First-principles data

formula  space group  system  functional  remark  electron affinity χ [eV]
ordered GaSe₀.₅S₀.₅  Cm  2D sheet, 2 layers  HSE06+D3  doubtful  3.40
WMoSSe3  P2/m  sheet, 2 layers  optB88-vdW  -  4.12
Cs₂CaI₄ (1 0 0) surface  I4/mmm  12.1 Å film  HISS  -  1.51
SbSeO  C2  2D sheet, 3 layers  rev-vdW-DF2  -  4.03
ordered Mg₀.₄Cd₀.₆Se₀.₂Te₀.₈ (112̄0) surface  R3m  6.8 Å film  TASK  -  2.79
Ba₂H₃I (112̄0) surface  P3̄m1  6.7 Å film  PBEsol  -  1.27
CaMgGe (0 0 1) surface  Pnma  4.1 Å film  LDA  -  2.25
CsNaHgTe₂ (1 0 0) surface  I4̄m2  11.9 Å film  SCAN  -  3.63
SnSSe  P2/m  2D sheet, 1 layer  LDA  -  5.30
InCrS₃  Cmc2₁  2D sheet, 1 layer  HSE12s  -  4.68
zinc metatitanate (0 1 0) surface  Cmc2₁  20.5 Å film  HSE06  -  3.04
K2HOBr  P21/m  (010) surface, 8.4 Å film  HISS  -  1.15
KAuSe  Cmcm  (010) surface, 12.2 Å film  HSE06  -  2.14
orthorhombic silver aluminate (1 0 0) surface  -  10.7 Å film  r2SCAN+D3(BJ)-ATM  -  4.52
SrSn₂Se₃  -  (010) slab, about 11 Å thick (on the ordered crystal's own axes)  r2SCAN  doubtful: this method may have relaxed the cell to another structure than the given one  3.57
ordered PbSe₀.₅Te₀.₅ (1 0 0) surface  Pmn2₁  11.1 Å film  HSE06  -  3.90
ordered Mg₀.₄Cd₀.₄Hg₀.₂Te (1 0 0) surface  Imm2  6.9 Å film  WC  -  3.69
Ga₄BAs₃Sb₂ (112̄0) surface  R3m  4.0 Å film  PBEsol  -  3.84
BaMgO₂ (1 0 0) surface  P4/nmm  7.8 Å film  PBEsol+D3  -  1.36
ZrPt₂S₆  C2/m  2D sheet, 1 layer  r2SCAN+D3(BJ)+SOC  -  4.79
CuHg₂BS₄ (1 0 0) surface  I4̄  5.4 Å film  PBEsol  -  3.69
AgCd2AlO4  I-42m  (100) surface, 7.6 Å film  LDA  -  6.52
potassium dichloroiodate (0 0 1) surface  C2/c  17.3 Å film  SG4  -  3.77
ordered Mg₀.₅Zn₀.₅O (1 0 0) surface  Pna2₁  14.1 Å film  BEEF-vdW  -  3.76